Computed values

crystal; case; method; remark; result
thermal ALD of Mo on Mo(111) using bis(ethylbenzene)molybdenum followed by N₂H₄; doses: 10 Pa for 2 s then 100 Pa for 10 s, with 5 s purges, PhEt: ethylbenzene; a mean-field microkinetic model on optB88-vdW//rev-vdW-DF2 (worse than guessing on published processes); "this model missed its lab check; the precursor already loosens a ligand as it lands; the model has no sink for the precursor's carbon, so any that stays limits growth; saturation is unsure, as dense layers rebuild the surface; no growth of Mo, with solid MoC favoured; that may be false, as this functional puts deposition too far uphill; not yet steady"; net number of Mo atoms deposited per unit area per cycle at 200 °C 0.057 atoms/nm²
amorphous indium-gallium oxide (1:5 In:Ga); "O atom (bonded to 3 Ga; 3.24 Å from the defect) at interstitial H (charge +1; as a hydroxyl; nearest metals Ga at 2.4 Å, Ga at 2.6 Å, Ga at 2.7 Å, In at 2.8 Å and In at 2.9 Å)"; HSE06 on r2SCAN geometries; "such values missed their lab check; a learned potential made the glass"; nuclear quadrupole coupling constant C_Q of ¹⁷O 4.51 MHz
AlCl₃(ads) on Ni₂Al₃(101̄1) with Al termination; -; rev-vdW-DF2; this method missed its lab check on binding energies; "harmonic Gibbs free energy of adsorption at 10 Pa and 200 °C -1.31 eV; harmonic Gibbs free energy of adsorption at 10 Pa and 300 °C -1.06 eV; harmonic Gibbs free energy of adsorption at 10 Pa and 400 °C -0.82 eV"
transition state of the gas-phase protolysis Ti(N(CH3)2)2Cl2 + HI → Ti(N(CH3)2)Cl2I + HN(CH3)2; reaction path with 2S+1 = 1; ωB97X-D3(BJ); -; "forming H–N bond length 1.54 angstrom; Mayer bond order of the forming H-N bond 0.17"
amorphous indium-gallium oxide (1:2 In:Ga); "O atom (bonded to 1 In and 2 Ga; 3.48 Å from the defect) (the lower in shift of 2 such) at an O vacancy (charge 0; the missing O was bonded to 3 Ga; nearest metals Ga at 1.6 Å, Ga at 2.0 Å, Ga at 2.1 Å, In at 3.3 Å and Ga at 3.4 Å)"; r²SCAN; "not checked against measurements; a learned potential made the glass; includes a lasting rearrangement of the glass; with the core hole its sign may differ"; "ΔEB(O 1s, initial state) with respect to the pristine-film O average -0.76 eV; O 1s BE shift (initial state only, same atom, defective minus pristine) -0.14 eV"
α-cristobalite SiO2(101) with 4.9 Si-CH3 per nm²; etch step (*O)3Si(CH3) + HCl(g) → (*O)2SiCl(CH3) + *OH (HCl breaking the Si-O back bond), 1.63 nm² cell; transition-state theory on HSE06-D3(BJ)//r2SCAN+rVV10; r2SCAN+rVV10 missed its lab check on barriers; "log10 of the forward rate per vacant site (s⁻¹) from the gas at a reactant partial pressure of 1 Torr and 25 °C -21.5; log10 of the forward rate per vacant site (s⁻¹) from the gas at a reactant partial pressure of 1 Torr and 250 °C -11.3; log10 of the forward rate per vacant site (s⁻¹) from the gas at a reactant partial pressure of 1 Torr and 600 °C -5.8; log base 10 of the per-second reaction rate constant of the adsorbed species at 25 °C -16.9; log base 10 of the per-second reaction rate constant of the adsorbed species at 250 °C -4.6; log base 10 of the per-second reaction rate constant of the adsorbed species at 600 °C 1.9"
SiO₂ on (001)-oriented Si₀.₇₅Ge₀.₂₅ strained to match the silicon lattice; "Si atom (bonded to 3 Si at 2.35 to 2.43 Å; 2.0 Å from the defect's centre; 6.6 Å into the Si0.75Ge0.25 from the interface) at a Ge vacancy (charge -1; spin moment 1 μB; 7.7 Å into the Si0.75Ge0.25 from the interface) in a stack"; HSE06 ΔSCF; "atoms' shifts narrowly missed their lab check; one small model of the interface; the alloy is an ordered stand-in; the mean of any spin-split line; the frozen core made Si's shifts 12% too large in test molecules"; Si 2p XPS peak shift towards higher binding energy from the mean peak position inside defect-free Si₀.₇₅Ge₀.₂₅ -0.62 eV
gas-phase dissociation La(NH2)(OEt)2⁻ → La(OEt)2⁻ + NH2; -; ωB97M-V//ωB97X-D3(BJ); not checked against measurements; ΔE of dissociation at 0 K 3.60 eV